Task: estimate the PBE result for MgCu2SnSe4 (space group No. 12).
Answer: average Cu-site bond length (6 nearest neighbors) 2.708 Å